Simulation summary

Calculations on RhSi5C4 [No. 115] with PBE yield a net spin moment of 0.00 μB/atom.
Calculations on Sr2ZnSb2 [Ibam] with r²SCAN+rVV10 yield a V/N of 31.5 Å3/atom.
With PBE, we obtain for TlNi2Se3 (thallium nickel selenide) [No. 166] a net spin moment of 0.00 μB/atom.
Calculations on NbReSi4 (niobium rhenium silicide) [No. 123] with r2SCAN yield a crystallographic density D_x of 7.93 g/cm3, a ΔE vs. competing phases of 74 meV atom⁻¹, a cohesive energy per atom of 5.83 eV per atom and a Fermi-level density of states of 0.22 per eV per atom.